DFT results

HSE06 gives hexagonal diplatinum silicide a density of states within about 0.4 eV of the Fermi energy of 0.160 states/eV per atom.

HSE06 predicts that rhombohedral Ta2W5 intermetallic [R-3m, no. 166] (remark: doubtful: it includes the strain energy of another functional's geometry) has a formation energy per atom of -0.11 eV/atom.

PBEsol gives the (100) surface of Mg2LaPt2 [I4/mmm] (8.1 Å film) a work function of 3.56 eV.

HSE03 predicts that the point defect Pb_{Sn} in monoclinic Ag2HgSnSTe3 [Cm, no. 8] (on 1 of 4 sublattice sites) has a computed energy separation between the highest filled and lowest empty states of 0.118 eV.